Calculated properties

With r²SCAN+DMFT on the frontier bands at 600 K, we obtain for Ga4VO8 in C2/m a single-axis instantaneous local moment (frontier-band DMFT) of 1 μ_B.